Ti3Rh (space group Pm-3n)
functional: PET-OMAD-S (machine-learned potential)
ΔHf: -0.4 eV atom⁻¹

Pb3Ge2Sn (space group Imm2, #44)
functional: PBEsol
ΔHf: 0.3 eV atom⁻¹

In4Pd4BiSb3 (space group P-43m, #215)
functional: r2SCAN
ΔHf: -0.4 eV atom⁻¹

TeO3 (space group Pnna)
functional: PBEsol
ΔHf: -0.9 eV atom⁻¹
experiment: TeO3 (R-3c): formation enthalpy -352 kJ/mol

K3PSe3S (space group Cm, #8)
functional: PBEsol
ΔHf: -0.9 eV atom⁻¹

BeAgAuSiS4 (space group I-4)
functional: r2SCAN
ΔHf: -0.6 eV atom⁻¹

CaYPd2 (space group P4/mmm, #123)
functional: PET-OMat-S (machine-learned potential)
ΔHf: -0.8 eV atom⁻¹

InGa2BAsP3 (space group Cm, #8)
functional: LDA
remark: doubtful: it includes the strain energy of another functional's geometry
ΔHf: -0.1 eV atom⁻¹

CaI2 (calcium diiodide) (space group P-62m, #189)
functional: LDA
ΔHf: -1.9 eV atom⁻¹
experiment: CaI2 (P-3m1): formation enthalpy -535.9 kJ/mol (298 K)

Sr2NiCu (space group R3m, #160)
functional: HSE06
remark: doubtful: it includes the strain energy of another functional's geometry
ΔHf: 0.0 eV atom⁻¹

Be2Pb2PAs3 (space group C2)
functional: r2SCAN
ΔHf: -0.1 eV atom⁻¹

YScZnIn (space group F-43m, #216)
functional: PBEsol
ΔHf: -0.4 eV atom⁻¹

AgInGeO4 (space group I-4)
functional: PBEsol
ΔHf: -1.2 eV atom⁻¹

Zr2N (space group I4_1/amd, #141)
functional: HSE06
ΔHf: -1.3 eV atom⁻¹

VB3 (space group R-3m, #166)
functional: r2SCAN+rVV10
remark: doubtful: it includes the strain energy of another functional's geometry
ΔHf: -0.4 eV atom⁻¹

CaSnSSe (space group Pmm2, #25)
functional: r2SCAN
ΔHf: -1.4 eV atom⁻¹

YCuRh2C (space group P4/mmm)
functional: PET-OMat-S (machine-learned potential)
ΔHf: -0.2 eV atom⁻¹

Mo3N2 (space group R-3c, #167)
functional: LDA
remark: doubtful: it includes the strain energy of another functional's geometry
ΔHf: -0.6 eV atom⁻¹

CaGa2As2O7 (space group R32, #155)
functional: MACE-MPA-0 (machine-learned potential)
ΔHf: -2.0 eV atom⁻¹

ZrSiNbN3 (space group P3m1, #156)
functional: optB88-vdW
remark: doubtful: it includes the strain energy of another functional's geometry
ΔHf: -1.0 eV atom⁻¹

CsRbBr2F2 (space group I4mm, #107)
functional: PBEsol
ΔHf: -1.9 eV atom⁻¹

NiAgIn4 (space group P4/mmm, #123)
functional: LDA
ΔHf: 0.0 eV atom⁻¹

CaTi2Ir2 (space group I4/mmm, #139)
functional: optB88-vdW
remark: doubtful: it includes the strain energy of another functional's geometry
ΔHf: -0.8 eV atom⁻¹

SbSe2 (space group C2/m, #12)
functional: MS1
remark: doubtful: it includes the strain energy of another functional's geometry
ΔHf: -0.2 eV atom⁻¹

HfMoS2Te2 (space group P3m1)
functional: r2SCAN+rVV10
ΔHf: -0.9 eV atom⁻¹

B3PN2 (space group Cmcm)
functional: r2SCAN+rVV10
ΔHf: -0.7 eV atom⁻¹

RbNbO3 (rubidium niobate) (space group R3m, #160)
functional: RPA@r2SCAN
ΔHf: -2.6 eV atom⁻¹

In2Ga2Se3Te (space group R3m, #160)
functional: optB86b-vdW
remark: doubtful: it includes the strain energy of another functional's geometry
ΔHf: -0.4 eV atom⁻¹

SrLaAg2Ge2 (space group P-3m1)
functional: HSE06
remark: doubtful: it relaxed to a cell whose proportions differ from the given one's by over 8%
ΔHf: -0.6 eV atom⁻¹

CaZn2WAs4 (space group I-42m)
functional: MACE-MPA-0 (machine-learned potential)
ΔHf: -0.1 eV atom⁻¹

Sc4Sb3Se (space group Pmm2)
functional: LDA
ΔHf: -1.2 eV atom⁻¹

RbZnSb (space group F-43m, #216)
functional: HSE06
ΔHf: -0.1 eV atom⁻¹